Calculated properties

[r2SCAN] Nb5CuB3 (space group Pmc21): magnetic moment per atom = 0.0 μ_B/atom
[r2SCAN] Fe10AlB3 (space group Fm-3m): cell volume per atom = 11 Å^3/atom
[r2SCAN] PbBiOF3 (space group P4/nmm): crystal density = 8.38 g/cm3, E_hull (compound itself excluded from the hull) = 21 meV per atom, cohesion energy = 3.99 eV per atom
[HSEsol] RbPaS3 (space group R-3): computed band gap = 2.9 eV
[r2SCAN] LaVMn2 (space group Cmcm): formation energy = -0.1 eV per atom
[G₀W₀@r²SCAN, before the exciton] LiBC2O6 (space group C2): computed fundamental gap from G0W0 without electron–hole interaction = 10.09 eV
[r2SCAN] K2BaGd2O5 (space group R3m): largest local moment = 6.87 Bohr magnetons, magnetization = 0.00 T, min(E_non-FM) − EFM = -4 meV per magnetic atom
[r2SCAN] InZrN (space group R-3m): formation energy = -1.1 eV per atom